SevenNet-0 (machine-learned potential) predicts that MoHf2CN2 in P-3m1 has a shear modulus (Hill average) of 72.85 GPa, a Young's modulus (Hill average) of 201.6 GPa, an elastic constant C11 of 349.5 GPa, an elastic constant C12 of 215.3 GPa, an elastic constant C13 of 275.4 GPa and an elastic constant C33 of 438.2 GPa.
GGA-PBEsol predicts that Zn2CaP2 in P-3m1 (in the CaZn2As2 lattice) has a lowest optical phonon at the zone centre (negative if imaginary) of 79.03 cm⁻¹.